Simulation summary

compound  symmetry  case  method  remark  result
Ta3Nb5  P4/mmm, tetragonal  (110) facet, 11.6 Å film  v2-sregTM  -  density of states within about 0.2 eV of the Fermi level 1.404 states/eV per atom
LaPd2Ga  P6_3/mmc, hexagonal  (10-10) facet, 7.6 Å film  hybrid DFT (HSE06)  doubtful  density of states within about 0.2 eV of the Fermi level 0.479 states/eV per atom
AgCu3  P4/mmm, tetragonal  (110) facet, 9.5 Å film  hybrid DFT (HSE06)  -  density of states within about 0.2 eV of the Fermi level 0.218 states/eV per atom
SrRh2Bi2  P2_1/m, monoclinic  -  DFT (r2SCAN)  -  density of states within about 0.2 eV of the Fermi level 0.585 states/eV per atom
Mn2SSe2  R-3m, rhombohedral  -  DFT-LDA  -  density of states within about 0.2 eV of the Fermi level 0.747 states/eV per atom; spin polarisation near the Fermi level 0.96 %; shear modulus (Hill average) 29.00 GPa; Young's modulus (Hill average) 74.21 GPa; elastic constant C11 121.7 GPa; elastic constant C12 46.81 GPa
PdAu2Al6  Immm, orthorhombic  -  HSEsol+SOC  -  density of states within about 0.2 eV of the Fermi level 0.288 states/eV per atom
Cu5Zn6  Immm  (010) surface, 9.4 Å film  DFT (PBEsol)  doubtful  density of states within about 0.2 eV of the Fermi level 0.307 states/eV per atom
Y2Ni2Sn  -  (010) film, about 11 Å thick, with Pd for the outermost Ni  DFT (r2SCAN)  -  density of states within about 0.2 eV of the Fermi level 0.607 states/eV per atom
Sc3Pd2  P4/mbm, tetragonal  (100) facet, 3.6 Å film  DFT (PBEsol)  -  density of states within about 0.2 eV of the Fermi level 1.166 states/eV per atom
tetragonal Cr2B  -  -  hybrid DFT (HSE06)  -  density of states within about 0.2 eV of the Fermi level 0.394 states/eV per atom
Ta2TiSiC4  P3m1, trigonal  (11-20) facet, 6.5 Å film  HISS  -  density of states within about 0.2 eV of the Fermi level 0.228 states/eV per atom
HfCuGe2  P4/nmm, tetragonal  (101) facet, 6.9 Å film  DFT (PBEsol)  -  density of states within about 0.2 eV of the Fermi level 0.679 states/eV per atom
Sr3Zn3Ga  P-1, triclinic  (010) facet, 11.1 Å film  rev-vdW-DF2  -  density of states within about 0.2 eV of the Fermi level 0.720 states/eV per atom
Au2Sn3  P63/mmc  (0001) surface, 6.6 Å film  rev-vdW-DF2  -  density of states within about 0.2 eV of the Fermi level 0.562 states/eV per atom
Sc4TiAs5  I4/m, tetragonal  -  hybrid DFT (HSE06)  -  density of states within about 0.2 eV of the Fermi level 0.236 states/eV per atom
Ba3CrN3  P6_3/m, hexagonal  (0001) facet, 13.5 Å film  r2SCAN+rVV10  -  density of states within about 0.2 eV of the Fermi level 0.223 states/eV per atom
ScRuIn  P-62m, hexagonal  (10-10) facet, 10.9 Å film  DFT (PBEsol)  -  density of states within about 0.2 eV of the Fermi level 0.722 states/eV per atom
BaMg2Ge2  I4/mmm, tetragonal  (100) facet, 9.2 Å film  DFT (r2SCAN)  doubtful  density of states within about 0.2 eV of the Fermi level 0.260 states/eV per atom
TiNbO4  Pmma, orthorhombic  (100) facet, 3.9 Å film  DFT (r2SCAN)  -  density of states within about 0.2 eV of the Fermi level 0.211 states/eV per atom; spin polarisation near the Fermi level 99.18 %; largest spin moment on one atom 0.358 μB
MgYPd  Pnma  (001) surface, 4.3 Å film  DFT (r2SCAN)  doubtful  density of states within about 0.2 eV of the Fermi level 0.467 states/eV per atom
Ti4AlC2S  P-6m2, hexagonal  (11-20) facet, 4.7 Å film  GAM  -  density of states within about 0.2 eV of the Fermi level 0.710 states/eV per atom
Y6CSe5  C2/m, monoclinic  (010) facet, 11.9 Å film  DFT-LDA  -  density of states within about 0.2 eV of the Fermi level 0.628 states/eV per atom
TiPtGa  P6_3/mmc, hexagonal  (11-20) facet, 8.7 Å film  TM  -  density of states within about 0.2 eV of the Fermi level 0.834 states/eV per atom
Ti6MoCu  I4/mmm  (100) surface, 10.7 Å film  DFT (r2SCAN)  -  density of states within about 0.2 eV of the Fermi level 1.115 states/eV per atom